Calculations on Pd_Ti in rutile titania [P4₂/mnm] (charge -1, spin 1/2, about D2h symmetry, nucleus: Ti with 6 O at 1.88 to 2.01 Å, 2.91 Å from the atom with the most spin, mean of 2 alike) with HSE06 (remark: hardly checked against measurements for such a metal) yield an A_iso(⁴⁷Ti) of 1.09 MHz and a dipolar hyperfine constant T for ⁴⁷Ti (A∥ = a_iso + 2T) of 0.32 MHz.